* a-InGaZnO4 (cooling rate 3 K/ps), Ga atom (neighbours O at 1.81, 1.82 and 1.92 Å; H at 1.66 Å; nearest metal Zn at 3.05 Å; 1.66 Å from the defect) at an O vacancy holding two H (charge 0; as two H on metals; the missing O was bonded to 2 In and 1 Ga; nearest metals Ga at 1.9 Å, In at 2.0 Å, In at 2.5 Å, Zn at 3.1 Å and Ga at 3.4 Å): LAK ΔSCF on r2SCAN geometries (remark: not checked against measurements; a learned potential made the glass) Ga 2p XPS binding energy shift vs. the mean over Ga atoms in the defect-free film 0.20 eV